4H-SiC, point defect S_Si, 4H polytype, charge -1, spin 1/2, on the quasi-cubic site of Si, about Cs symmetry, nucleus: S with 3 C at 1.87 to 1.92 Å, part of the defect, 1.91 Å from the atom with the most spin; DD-PBE0 on HSE06 geometries (remark: the isotropic part lacks core polarization); isotropic hyperfine parameter a for ³³S 683 MHz; ³³S axial hyperfine coupling constant b (where A∥ = a + 2b) 9.38 MHz
wurtzite GaN in P63mc, Ca on Ga's site next to S on N's site, charge +1, spin 1/2, about Cs symmetry, nucleus: S with 3 Ga at 2.23 to 2.24 Å and 1 Ca at 2.53 Å, part of the defect, 3.55 Å from the atom with the most spin; DD-PBE0 on HSE06 geometries (remark: the isotropic part lacks core polarization); isotropic hyperfine parameter a for ³³S -0.44 MHz; ³³S axial hyperfine coupling constant b (where A∥ = a + 2b) 0.67 MHz
GaP, O_P-S_P pair, charge +1, spin 1/2, about Cs symmetry, nucleus: S with 4 Ga at 2.42 to 2.46 Å, part of the defect, 2.46 Å from the atom with the most spin; HSE06 (remark: this charge is never the stable one; the isotropic part lacks core polarization); isotropic hyperfine parameter a for ³³S 26.6 MHz; ³³S axial hyperfine coupling constant b (where A∥ = a + 2b) 4.16 MHz